- a free-standing (111) film of 5 cation layers cut from polar orthorhombic (Pca21) ZrO2, polar axis c, with 1 HCl taken up on each face per 46 Å² cell: one-shot HSE06 on r2SCAN+rVV10 orbitals and geometries (remark: not checked against measurements; it may have no barrier to the lower form; sensitive to the arrangement of H; only metastable; the k-mesh can miss a band edge) ionization potential (IP) on the positive-polarization side 7.16 eV, χ (P⁺ surface) 2.98 eV
- a free-standing (-111) film of 6 cation layers cut from monoclinic (P21/c) Hf0.5Zr0.5O2, Hf and Zr in alternate planes, with 2 H2O taken up on each face, doped with 2 Y for Hf and 1 O vacancy per 44 Å² cell, dopants in the middle layers: r2SCAN+rVV10 (remark: not checked against measurements; sensitive to the arrangement of H; the k-mesh can miss a band edge) I_P at the higher-vacuum-level face (pre-doping) 6.42 eV, ionisation energy at the face with the lower vacuum level before doping 6.61 eV, EA of the face with the higher vacuum level before doping 2.38 eV, electron affinity at the face with the lower pre-doping vacuum level 2.56 eV, calculated band gap (counting any surface states) 4.05 eV
- vacuum-separated Hf₀.₅Zr₀.₅O₂ (011) slab containing 8 cation planes and constructed from the non-centrosymmetric orthorhombic structure (space group Pca2_1), bare slab strained biaxially to -3%, with c as the polar axis and Hf planes alternating with Zr planes: one-shot HSE06 on r2SCAN+rVV10 orbitals and geometries (remark: this method missed its lab check; it may have no barrier to the lower form; only metastable; the k-mesh can miss a band edge) bulk-based ionization potential (IP) of the positive polar face 7.27 eV, ionisation potential from the bulk valence band maximum at the negatively polarised face 8.72 eV
- unsupported (101) nanosheet comprising 6 cationic layers of t-ZrO₂ (P42/nmc), indexed on a 3.6 × 3.6 × 5.2 Å cell, with 2 H2O taken up on each face, doped with 2 Al for Zr and 1 O vacancy per 45 Å² cell, dopants in the second cation layer: one-shot HSE06 on r2SCAN+rVV10 orbitals and geometries (remark: not checked against measurements; includes a lasting rearrangement of the host; sensitive to the arrangement of H; the k-mesh can miss a band edge) ionisation potential of the dopant-side surface 6.74 eV, ionisation energy of the far face 7.70 eV, χ (dopant-side surface) 1.66 eV, EA (far face) 2.63 eV, calculated band gap (counting any surface states) 5.08 eV